Calculated properties

dielectric-dependent r²SCAN hybrid on r²SCAN geometries run on indium monophosphide (space group No. 216), Cu interstitial at the In-core 30° Shockley partial dislocation, Burgers vector 1/6⟨112⟩, line along ⟨110⟩, glide plane (111), core structure: glide set, with its core atoms paired along the line, one defect per 16.7 Å of line (remark: the same calculation in r2SCAN missed its lab check in Si; includes the potential of a charged line, which depends on the cell) finished: defect–dislocation binding energy for q = +1, positive for attraction = 0.43 eV
binary-encounter-Bethe (BEB) theory on G0W0 levels//ωB97X-D3(BJ) run on gaseous GeMeI2, name: diiodo(methyl)germanium (remark: not checked against measurements) finished: total EI cross section (70 eV) = 18.0 Å², total EI cross section (100 eV) = 16.4 Å², total EI cross section (200 eV) = 11.9 Å², total EI cross section (500 eV) = 6.51 Å², total EI cross section (1000 eV) = 3.83 Å²
all-electron r²SCAN ΔSCF on r²SCAN+rVV10 geometries run on gaseous tetrachlorooxotungsten (WOCl4), O atom (bonded to W), free gas-phase molecule (remark: its lab check passed, but lacked some of these elements) finished: EB(O 1s) − EB(O 1s of O bonded to 2 H in gas-phase H2O) = -1.02 eV
HSE06 run on 4H-carborundum, C-on-Si antisite complexed with Ti incorporated on the Si sublattice, global-minimum configuration found for each charge state (remark: not checked against measurements) finished: change in charged-state formation energy at EF = VBM, q = -1, hydrostatic ΔV/V = -1.5% = -72 meV, change in charged-state formation energy at EF = VBM, q = -1, hydrostatic ΔV/V = +1.5% = 66 meV, change in defect formation energy at -2% biaxial strain in the (001) plane for charge state -1, with the Fermi level at the VBM = -155 meV, change in defect formation energy at +2% biaxial strain in the (001) plane for charge state -1, with the Fermi level at the VBM = -88 meV, strain-induced shift in formation energy for the lowest-energy defect orientation, uniaxial stress along [100], -1% strain, q = -1, EF = E_VBM = -107 meV, strain-induced shift in formation energy for the lowest-energy defect orientation, uniaxial stress along [100], +1% strain, q = -1, EF = E_VBM = -78 meV
r²SCAN + T-matrix and Boltzmann transport run on monoclinic hafnium(IV) oxide, N incorporated on the O sublattice, threefold O site, charge +4, 1 unpaired electron, N relaxed off the site like an interstitial beside a vacancy, no free-carrier scattering, 1×10²⁰ cm⁻³, direction-averaged (remark: this method missed its lab check on dopants that give free carriers; the defect's scattering is probably a little low; leaves out scattering by the defect's spin or reorientation; the host's anharmonic force constants fit less well than usual) finished: lattice thermal conductivity at 300 K with defect scattering from force-constant changes only = 9.53 W/(m K)
rev-vdW-DF2//r²SCAN+rVV10 run on initially bare W(100), after adsorbing 30.0 F per nm², removal of one surface atom as WF6(g), 0.80 nm² cell (remark: not checked against measurements; a rebuilt layer, which a real surface needn't reach; an upper bound; r2SCAN+rVV10's magnetism here may be an artefact) finished: energy cost of removal at the easiest site found, with any ligands abstracted from the surface = 0.49 eV
ωB97M-V/SMD//B3LYP-D4 run on the aqueous oxidation of the Si-Si bond of SiF3-SiF3 (a cluster model of silicon) by HO2⁻, 3 further explicit waters, etchant at 1 mol/L, multistep oxidation (remark: this method missed its lab check; the change with temperature is unreliable) finished: ΔG‡ at 80 °C (maximum rise in G from the reactants or any prior minimum) = 33.5 kJ mol⁻¹, decadic logarithm of the Eyring–Polanyi rate per bond in s⁻¹ at 80 °C with etchant at 1 mol dm⁻³ = 7.9
optB88-vdW//rev-vdW-DF2 run on CH2C(O)O adsorbed on the Ir(100) surface (remark: the same calculation in rev-vdW-DF2 missed its lab check) finished: reaction energy to form it from the gases CH4, H2O and H2 = 1.70 eV